formula  space group  case  theory  bulk modulus B [GPa]
LaKCl4  P4/mmm  at the lattice parameters of KLaBr4  r2SCAN meta-GGA  13
SnAl3Fe2  Fd-3m  -  DFT (PBEsol)  137